compound & symmetry & case & observed & functional & remark & result \\
\hline
barium triselenide & Cmcm, No. 63 & (001) slab, film thickness 14.6 Å & - & DFT-r2SCAN & - & ionization energy 4.51 eV \\
ZrPtGa & P-62m, No. 189 & - & - & DFT-HSE06 & doubtful: it includes the strain energy of another functional's geometry & formation energy -1.15 eV per atom \\
ZrInSeS & R3m, No. 160 & (11-20) slab, film thickness 3.6 Å & - & optB86b-vdW & - & density of states within about 0.2 eV of the Fermi level 0.523 states/eV per atom \\
Nb5S2 & I4/mmm, No. 139 & (110) slab, film thickness 4.7 Å & - & DFT-r2SCAN & - & work function 3.97 eV \\
Ti10Ga6N & P-31m & - & - & vdW-DF3-opt2 & - & formation energy -0.68 eV per atom \\
LiUN2 & I41/amd & (001) surface, 13.8 Å film & - & mBEEF & - & density of states within about 0.2 eV of the Fermi level 0.582 states/eV per atom; spin polarisation near the Fermi level 99.97 %; largest spin moment on one atom 1.285 μB \\
NaO & Cmce & - & Na2O2 (P-62m): formation enthalpy -504.6 kJ/mol (298 K) & DFT-PBEsol & - & formation energy -1.07 eV per atom \\
AgAu3Sn2S4Te2 & P1, No. 1 & - & - & PET-OMAD-S+D3(BJ) (machine-learned potential) & - & highest zone-centre vibration of the computed cell 359.4 cm⁻¹ \\